Computed values

compound & symmetry & system & functional & remark & result \\
\hline
tetragonal Al2ZnHf & P4/mmm, No. 123 & (111) surface & RPBE & on (111), C next to Al and Hf, O to Hf & barrier to splitting adsorbed CO2 in RPBE 0.54 eV; transition-state energy for splitting CO2 in RPBE 0.06 eV \\
hexagonal Nb4CrS8 & P6_3/mmc, No. 194 & (0001) surface & RPBE & on (0001), next to Cr & barrier to splitting adsorbed CO2 in RPBE 0.82 eV; barrier to splitting gaseous CO2 in RPBE 0.531 eV; energy of CO2's fragments side by side in RPBE -0.10 eV; transition-state energy for splitting CO2 in RPBE 0.53 eV \\
tetragonal Ga6Y & P4/nbm, No. 125 & (201) surface & RPBE & on (201), C next to Ga, O to Ga and Y & barrier to splitting adsorbed CO2 in RPBE 0.74 eV; barrier to splitting gaseous CO2 in RPBE 0.602 eV; transition-state energy for splitting CO2 in RPBE 0.60 eV \\
hexagonal Nb3MnS6 & P6_322, No. 182 & (0001) surface & RPBE & on (0001), next to Mn & barrier to splitting adsorbed CO2 in RPBE 1.51 eV; barrier to splitting gaseous CO2 in RPBE 1.307 eV; energy of CO2's fragments side by side in RPBE 1.01 eV; transition-state energy for splitting CO2 in RPBE 1.31 eV \\
Mg6Cu16Si7-type Ni16Zr6Ge7 & - & (110) surface & RPBE & on the Zr2Ni8Ge3 side of (110), next to Ni and Zr & barrier to splitting adsorbed CO2 in RPBE 0.12 eV \\
tetragonal Sn3PtBa & I4mm, No. 107 & (112) surface & RPBE & on the Pt side of (112), C next to Pt, O to Ba and Sn & barrier to splitting adsorbed CO2 in RPBE 1.29 eV; barrier to splitting gaseous CO2 in RPBE 1.147 eV; energy of CO2's fragments side by side in RPBE 0.09 eV; transition-state energy for splitting CO2 in RPBE 1.15 eV \\